r2SCAN+rVV10 run on (101)-oriented alpha-cristobalite SiO2 with a silanol number of 4.9 OH/nm2 (all single silanols), reaction O-H* + BCl3 + pyridine → O-BCl2* + pyridine·HCl (first ligand exchange), 1.63 nm² surface cell (remark: the saddle covers only a later part of the step) finished: zero-point correction to the activation barrier (from the start of the path) = -0.02 eV, ΔE_ZPE of the TS, referenced to infinitely separated reactants = 0.12 eV